1T'-TaTe2 (C2/m), (40-1) surface, ending in Te over Te, TaTe and Ta by r2SCAN+rVV10 => outward shift δz of outer Te atoms with respect to mid-slab -0.38 angstrom
triclinic CaNa$_{2}$P$_{2}$O$_{7}$ (P$\bar{1}$, triclinic), (001) facet, NaO termination above O by DFT (r2SCAN) => outward shift δz of outer Na atoms with respect to mid-slab -0.24 angstrom, outward shift δz of outer O atoms with respect to mid-slab 0.04 angstrom
double perovskite La$_{2}$LiSbO$_{6}$, (10$\bar{1}$) facet, O termination above O by DFT (r2SCAN) => outward shift δz of outer O atoms with respect to mid-slab -0.37 angstrom
orthorhombic AuY$_{3}$ (Pnma, orthorhombic), (010) facet, Y termination above YAu by DFT (r2SCAN) => outward shift δz of outer Y atoms with respect to mid-slab -0.22 angstrom
Sc2Mo3Ge4 (Pnma), (001) surface, ending in 2 Sc over Mo2Ge by DFT (r2SCAN) => outward shift δz of outer Sc atoms with respect to mid-slab -0.12 angstrom
chalcopyrite SnCdP$_{2}$, (103) facet, a half layer of P termination above Sn, P and Cd by r2SCAN+rVV10 => outward shift δz of outer P atoms with respect to mid-slab -0.42 angstrom
orthorhombic ScB$_{2}$C$_{2}$ (Pbam, orthorhombic), (001) facet, a half layer of Sc termination above B$_{2}$C$_{2}$ by DFT (r2SCAN) => outward shift δz of outer Sc atoms with respect to mid-slab -0.21 angstrom
orthorhombic Al$_{3}$Pt$_{5}$ (Pbam, orthorhombic), (010) facet, Pt termination above Al by DFT (r2SCAN) => outward shift δz of outer Pt atoms with respect to mid-slab -0.21 angstrom
monoclinic Zr$_{2}$ZnAg$_{2}$F$_{14}$ (C2/m, monoclinic), (100) facet, AgF$_{3}$ termination above Zr by DFT (r2SCAN) => outward shift δz of outer Ag atoms with respect to mid-slab -0.38 angstrom
tetragonal GaHg$_{2}$CuSe$_{4}$ (I$\bar{4}$2m, tetragonal), (110) facet, a half layer of Hg$_{2}$Se$_{2}$ termination above CuGaSe$_{2}$ by r2SCAN+rVV10 => outward shift δz of outer Hg atoms with respect to mid-slab -0.75 angstrom, outward shift δz of outer Se atoms with respect to mid-slab 0.11 angstrom
cubic YbPo (Fm$\bar{3}$m, cubic), (100) facet, YbPo termination above YbPo by r2SCAN+rVV10 => outward shift δz of outer Po atoms with respect to mid-slab 0.14 angstrom, outward shift δz of outer Yb atoms with respect to mid-slab -0.14 angstrom
orthorhombic PrP$_{3}$O$_{9}$ (C222$_{1}$, orthorhombic), (110) facet, PrO termination above 2 O by DFT (r2SCAN) => outward shift δz of outer O atoms with respect to mid-slab 0.01 angstrom, outward shift δz of outer Pr atoms with respect to mid-slab -0.32 angstrom